r2SCAN run on a-InGaZnO₄, O atom (bonded to 2 In and 2 Zn; 3.32 Å from the defect) at an O vacancy (charge 0; the missing O was bonded to 2 In and 1 Zn; nearest metals Zn at 1.7 Å, In at 1.8 Å, In at 2.2 Å, Zn at 2.7 Å and Zn at 3.1 Å) (remark: not checked against measurements; a learned potential made the glass; with the core hole its sign may differ) finished: initial-state O 1s binding-energy shift (relative to its element's mean in the defect-free film) = 0.59 eV, initial-state O 1s binding-energy shift (relative to the same atom without the defect) = 0.00 eV